Computed values

At the RPBE ΔSCF on r2SCAN+rVV10 geometries level, a surface Ru atom (bonded to 6 Al and 4 Ru, and to O of the adsorbate; level with the adsorbate-free surface's top heavy atom; one of 4 alike) beside reacted O3 (split into 3 × O (on Al and Ru)) on clean RuAl(110) (adsorption density 1.00 nm⁻²) (remark: its lab check passed, but had no case like this; other products may be lower) shows a Ru 3d5/2 binding energy shift relative to the substrate peak of 0.31 eV.